Simulation summary

Ca2Fe3RuSi4 (space group P1) by DFT-r2SCAN → volume 16.1 Å³/atom
V2RuO6 (space group #14) by r2SCAN+U → density 5.55 g/cm³, energy above competing phases 42 meV/atom, states at Fermi level 0.14 per eV per atom
NiCdZn (space group Imma) by r2SCAN+rVV10 → density 9.18 g/cm³, energy above competing phases 58 meV/atom, cohesive energy 2.76 eV/atom, states at Fermi level 0.40 per eV per atom
TaRuBiO7 (space group #186) by r2SCAN+rVV10 → volume 14.0 Å³/atom
CrC3O6 (space group #15) by r2SCAN+U+rVV10 → energy of formation -1.46 eV/atom
Gd2Ca2O5 (space group #147) by DFT-r2SCAN → net moment 0.00 μB/atom
NaLiLu2N8O24 (space group #1) by DFT-HSE06 → energy of formation -0.93 eV/atom
NiCoAs (space group #38), double counting: fixed, bands: r2scan, kelvin: 600 by r2SCAN+DMFT at 600 K with a fixed double counting, paramagnetic → paramagnet's gap by DMFT 0.0 eV, paramagnet's largest lasting local moment along one axis by DMFT 0.29 μB, largest instantaneous local moment along one axis by DMFT 1.45 μB
VCu4O4 (space group #119) by r2SCAN+U → volume 15.1 Å³/atom
ZnFeAl2Te6 (space group P1), no spin by r2SCAN+rVV10 → energy of formation -0.17 eV/atom
Nb2O5 (space group C2) by G0W0 with the Bethe-Salpeter equation (from r2SCAN) (remark: estimated for the indirect exciton, with the direct one at 3.29 eV) → calculated optical gap by G0W0 and the Bethe-Salpeter equation 2.73 eV; vs experimental value: Nb2O5 (phase not stated): band gap = 3.4 eV (n-type)
LaGaAl (space group P3m1) by DFT-r2SCAN → calculated band gap 0.00 eV
SrCdHf2O6 (space group P42/nmc) by DFT-r2SCAN → net moment 0.00 μB/atom
WIn2CuO4 (space group #2) by DFT-r2SCAN → energy of formation -1.51 eV/atom
VHf2N4 (space group #160) by DFT-r2SCAN (remark: the magnetic order is undecided) → largest atomic moment 0.86 μB, magnetisation 0.14 T, size of the spin polarisation at Fermi level 84 %, lead of parallel spins over the best other order 2 meV per magnetic atom
AlNbO3 (space group P2/c) by DFT-r2SCAN → net moment 0.00 μB/atom